Simulation summary

rhombohedral Pt5W [R32] by EAM (force field) => Hill shear modulus 43.50 GPa, Hill-averaged Young's modulus 122.7 GPa, elastic modulus C11 312.2 GPa, elastic modulus C12 218.7 GPa, elastic modulus C13 167.8 GPa, elastic modulus C33 331.3 GPa
monoclinic Zn2SnCs2Te4 [C2/m] by LDA (remark: doubtful: it includes the strain energy of another functional's geometry) => ΔHf -0.62 eV atom⁻¹